## solid Mo(C8H12Ge)(CO)3 (C8H12Ge has SMILES [CH2-][Ge]([CH3])([CH3])[c]1cc[cH-]c1), molecular crystal, space group P-1, Z = 4 in the primitive cell
rev-vdW-DF2 results
⟨Mo–C⟩: 2.229 angstrom
⟨Mo–Ge⟩: 3.209 angstrom
shortest intermolecular O···H distance: 2.42 angstrom
shortest intermolecular d(H···H): 2.12 angstrom
shortest intermolecular O···C distance: 3.02 angstrom
shortest intermolecular Mo···C distance: 4.38 angstrom